La1 Pd5 (space group P6/mmm, hexagonal), spin-orbit: if heavy by r²SCAN => phonon-limited resistivity at 300 K along the most conductive direction (r2SCAN, with any spin-orbit correction) 41.56 μΩ·cm, r2SCAN electrical resistivity anisotropy ratio (max/min, including any SOC correction) 1.24, phonon-limited resistivity at 77 K from the Ziman formula (r2SCAN, including any spin-orbit correction) 10.45 μΩ·cm, relative increase in electron-phonon resistivity with temperature at 300 K in r²SCAN (spin-orbit correction included, if any) 0.342 % per K, electron transport relaxation time τ<sub>tr</sub> at 300 K (Drude model, r2SCAN, incl. any SOC correction) 6.3 fs, plasma frequency (r2SCAN, with any SOC correction) 4.02 eV
Ni5 Sr2 Zn5 (space group Pmmm, orthorhombic) by r²SCAN => phonon-limited resistivity at 300 K along the most conductive direction (r2SCAN, with any spin-orbit correction) 8.20 μΩ·cm
N4 Sc1 Ti5 (space group C2/m, monoclinic) by r²SCAN => phonon-limited resistivity at 300 K along the most conductive direction (r2SCAN, with any spin-orbit correction) 22.76 μΩ·cm
Ba2 Cu1 Rh1 (space group P6<sub>3</sub>/mmc, hexagonal) by r²SCAN => phonon-limited resistivity at 300 K along the most conductive direction (r2SCAN, with any spin-orbit correction) 17.58 μΩ·cm
La2 Si2 Tm1 (space group P4/mbm, tetragonal) by r²SCAN => phonon-limited resistivity at 300 K along the most conductive direction (r2SCAN, with any spin-orbit correction) 126.42 μΩ·cm
Li1 N5 Ti4 (space group C2/m, monoclinic) by r²SCAN => phonon-limited resistivity at 300 K along the most conductive direction (r2SCAN, with any spin-orbit correction) 28.96 μΩ·cm, weight resistivity due to phonon scattering (T = 300 K) 151.7 μΩ cm g/cm³
Zr3N (space group P6322), spin-orbit: if heavy by r²SCAN => phonon-limited resistivity at 300 K along the most conductive direction (r2SCAN, with any spin-orbit correction) 44.06 μΩ·cm, r2SCAN electrical resistivity anisotropy ratio (max/min, including any SOC correction) 1.48, phonon-limited resistivity at 77 K from the Ziman formula (r2SCAN, including any spin-orbit correction) 8.47 μΩ·cm, relative increase in electron-phonon resistivity with temperature at 300 K in r²SCAN (spin-orbit correction included, if any) 0.374 % per K, electron transport relaxation time τ<sub>tr</sub> at 300 K (Drude model, r2SCAN, incl. any SOC correction) 17.6 fs, plasma frequency (r2SCAN, with any SOC correction) 2.22 eV
Cu4 Ge4 Sc3 (space group Immm, orthorhombic), spin-orbit: if heavy by r²SCAN => phonon-limited resistivity at 300 K along the most conductive direction (r2SCAN, with any spin-orbit correction) 13.91 μΩ·cm, r2SCAN electrical resistivity anisotropy ratio (max/min, including any SOC correction) 2.55, phonon-limited resistivity at 77 K from the Ziman formula (r2SCAN, including any spin-orbit correction) 2.90 μΩ·cm, relative increase in electron-phonon resistivity with temperature at 300 K in r²SCAN (spin-orbit correction included, if any) 0.367 % per K, electron transport relaxation time τ<sub>tr</sub> at 300 K (Drude model, r2SCAN, incl. any SOC correction) 25.0 fs, plasma frequency (r2SCAN, with any SOC correction) 3.15 eV
MnP-type rhodium silicide by r²SCAN => phonon-limited resistivity at 300 K along the most conductive direction (r2SCAN, with any spin-orbit correction) 24.82 μΩ·cm
Mg1 Pd1 Y1 (space group P-62m, hexagonal) by r²SCAN => phonon-limited resistivity at 300 K along the most conductive direction (r2SCAN, with any spin-orbit correction) 35.86 μΩ·cm
In1 N2 Sc3 (space group P6<sub>3</sub>/mmc, hexagonal) by r²SCAN => phonon-limited resistivity at 300 K along the most conductive direction (r2SCAN, with any spin-orbit correction) 12.21 μΩ·cm
CaPdAl3 (space group I4mm) by r²SCAN => phonon-limited resistivity at 300 K along the most conductive direction (r2SCAN, with any spin-orbit correction) 11.14 μΩ·cm
As2 C3 Zr5 (space group R-3m, rhombohedral) by r²SCAN => phonon-limited resistivity at 300 K along the most conductive direction (r2SCAN, with any spin-orbit correction) 25.38 μΩ·cm
Ni1 S3 Y4 (space group P2/c, monoclinic) by r²SCAN => phonon-limited resistivity at 300 K along the most conductive direction (r2SCAN, with any spin-orbit correction) 74.78 μΩ·cm
Ti4SiN3 (space group P63/mmc) by r²SCAN => phonon-limited resistivity at 300 K along the most conductive direction (r2SCAN, with any spin-orbit correction) 35.71 μΩ·cm
Heusler ScCu<sub>2</sub>Ga by r²SCAN => phonon-limited resistivity at 300 K along the most conductive direction (r2SCAN, with any spin-orbit correction) 17.49 μΩ·cm